Calculations on a Cuᵢ center in polar orthorhombic zirconium(IV) oxide with DD-RSH-CAM (remark: a lower state may be missing; the carriers may be the host's own; a further charge may be stable; this method missed its lab check) yield a highest stable charge state of 3 e and a lowest stable charge state q of -1 e.
Calculations on bis(ethylcyclopentadienyl)ruthenium adsorbed on a full inhibitor layer of (dimethylamino)trimethylsilane (bound by SiMe3(NMe2) + H* → SiC3H9* + C2H7N; 3.4 per nm²) on amorphous InGaZnO₄ with 6.9×10¹⁴ OH/cm² (simulation cell cross-section 1.16 nm²) with rev-vdW-DF2//r²SCAN+rVV10 (remark: not checked against measurements; crowded by its periodic images; one patch of a glass that a learned potential made; the slab has a lower form) yield an adsorption energy of the intact molecule, negative when bound of -0.67 eV.
Calculations on an O vacancy near the interface of amorphous Al2O3 on ZnO(11-20) (0.5 Å into the amorphous Al2O3 from interface 1, total charge +1, reaction: H in the O vacancy → the vacancy + H on a nearby anion) with HISS + transition-state theory with a kT/h prefactor (remark: one path at one site in one model; not checked against measurements) yield a log10 of the ZPE-corrected forward rate constant in s⁻¹ at 125 °C of -23.4, a log10 of the ZPE-corrected forward rate constant in s⁻¹ at 400 °C of -8.3, a log10 of the ZPE-corrected reverse rate constant in s⁻¹ at 125 °C of 5.6 and a log10 of the ZPE-corrected reverse rate constant in s⁻¹ at 400 °C of 8.8.
Calculations on gaseous Ti(NCO)(OMe)3⁺ (doublet, cation of: (isocyanato)trimethoxotitanium) with ωB97X-D3(BJ) yield a ZPE of 3.728 eV.
Calculations on a Fᵢ center in elemental tantalum (#229) (most favorable position, F 6-fold coordinated by Ta, with respect to F in gaseous F₂) with RPBE on rescaled r²SCAN geometries (remark: not checked against measurements) yield an E_sol (no ZPE) of -1.00 eV and an energy of solution corrected for zero-point vibrations using r2SCAN frequencies of -0.97 eV.
Calculations on a B(C) center in 4H-carborundum (4H polytype, charge +1, spin 1, on the quasi-cubic site of C, about Cs symmetry, nucleus: Si with 4 C at 1.88 to 1.90 Å, 4.77 Å from the atom with the most spin, mean of 2 alike) with r²SCAN on HSE06 geometries (remark: the ground state is unsure; the isotropic part lacks core polarization) yield a ²⁹Si Fermi contact term of 4.22 MHz and an axial spin-dipolar term b of the ²⁹Si A-tensor (A∥ = a_iso + 2b) of -1.56 MHz.
With r2SCAN, we obtain for Sn on Ga's site with added H near the interface of amorphous SiO₂ on amorphous InGaZnO₄ (model 2) (6.3 Å from interface 1 on the amorphous InGaZnO₄ side) (remark: one site in one model; not checked against measurements) an energy gain on capture of a free H atom (positive if bound), Fermi level at the a-InGaZnO₄ valence band maximum of 4.86 eV, a dissociation energy for release of a free H atom, EF at midgap of a-InGaZnO₄ of 4.10 eV and an energy required to remove the H atom to a free atom, with the Fermi level at the CBM of amorphous InGaZnO₄ of 3.35 eV.
With HSE06 on r²SCAN geometries, we obtain for an O atom (bonded to 1 Ga and 3 Zn at 1.78 to 2.38 Å) in In-Ga-Zn oxide (amorphous, 1:1:4 metal atomic ratio) (pristine structure from quench run 3) (remark: such values missed their lab check; a learned potential made the glass) a ¹⁷O C_Q of -4.59 MHz.
Calculations on the Σ33 (714)[11-2] symmetric tilt grain boundary in rock-salt TiN with RPBE (remark: not checked against measurements) yield a grain boundary energy per unit area of 2.020 J/m².
Calculations on hydroxylated monoclinic HfO₂(001), with 7.6 bridging OH per nm², after replacing 0.9 OH per nm² by F (1.05 nm^2 surface supercell) with r²SCAN+rVV10 yield a HOMO level of the slab's upper half relative to vacuum of -7.24 eV and a LUMO level of the upper half of the slab relative to vacuum of -2.42 eV.
Calculations on NbS (P-6m2) ((10-10) top surface, current in that plane and perpendicular to [-12-10], single crystal with fully diffuse surfaces) with r²SCAN + a Boltzmann size-effect model (remark: not checked against measurements; its bulk resistivity comes from a calculation that missed its lab check) yield a resistivity of a 5 nm wide square wire at 295 K of 22.3 μΩ-cm, a resistivity of a 10 nm wide square wire at 295 K of 17.4 μΩ-cm and a resistivity of a 20 nm wide square wire at 295 K of 15.1 μΩ-cm.
Calculations on the reaction SiN(CH3)2* → N(CH3)2* + Si* on Si-terminated MnP-type RhSi(011) (axes b < a < c) with RPBE//rev-vdW-DF2 (remark: not checked against measurements) yield a reaction energy with each species adsorbed separately of -0.40 eV.